First-principles data

According to DFT-PBEsol, Nb₃MoRu (No. 15) has a density of states within about 0.4 eV of the Fermi level of 0.535 states/eV per atom.

At the TPSS level, a neutral O-site vacancy in KLi₆IrO₆ (No. 166) (simulation box of 28 atoms) shows a density of states within about 0.4 eV of the Fermi level of 0.293 states/eV per atom, a spin polarisation near the Fermi level of -84.50 %, a net spin moment of the cell of 3.994 μB and a largest spin moment on one atom of 1.376 μB.

At the SG4 level, a Hf-on-Zr substitution in ZrIr₅P (No. 123) (sublattice concentration 1/4) shows a density of states within about 0.4 eV of the Fermi level of 0.606 states/eV per atom.

According to DFT (LDA), Li substituting for Ge in Y5Ge3 (P63/mcm) (16.7% Li) has a density of states within about 0.4 eV of the Fermi level of 0.864 states/eV per atom.

According to hybrid DFT (HSE06), LaFeCuAl₅ (No. 5) has a density of states within about 0.4 eV of the Fermi level of 0.375 states/eV per atom.

At the hybrid DFT (HSE06) level, WCo4Al (P-3m1) shows a density of states within about 0.4 eV of the Fermi level of 0.471 states/eV per atom, a spin polarisation near the Fermi level of -26.63 % and a largest spin moment on one atom of 2.083 μB.

According to DFT-PBEsol, Sr₂PtLi (No. 8) has a density of states within about 0.4 eV of the Fermi level of 0.581 states/eV per atom.

At the vdW-DF-cx level, a neutral Mg vacancy in SrMg4Ge3 (P4/mmm) (32-atom cell) shows a density of states within about 0.4 eV of the Fermi level of 0.213 states/eV per atom.

At the DFT (r2SCAN) level, a Mn-on-Pt substitution in PtPd₂Al (No. 140) (sublattice concentration 1/8) shows a density of states within about 0.4 eV of the Fermi level of 0.474 states/eV per atom, a spin polarisation near the Fermi level of 0.92 %, a net spin moment of the cell of 4.85 μB and a largest spin moment on one atom of 4.246 μB.

According to DFT (LDA), Ti₃Al₇ (No. 2) has a density of states within about 0.4 eV of the Fermi level of 0.471 states/eV per atom.

According to hybrid DFT (HSE06), a Ga-on-Si substitution (site 1 of 4) in TiSi₄TaC₆ (No. 156) (sublattice concentration 1/16) has a density of states within about 0.4 eV of the Fermi level of 0.126 states/eV per atom.

At the DFT-PBEsol level, Sc substituting for Ti (next to 4 Co, 4 Mo and 6 Ti) in Ti4MoCo3 (P4/mmm) (1 in 16) shows a density of states within about 0.4 eV of the Fermi level of 0.999 states/eV per atom.